DFT results

formula	space group	method	mean distance from the In site to its 2 nearest neighbours [Å]
In3SiCP2N	Pm	r2SCAN	2.197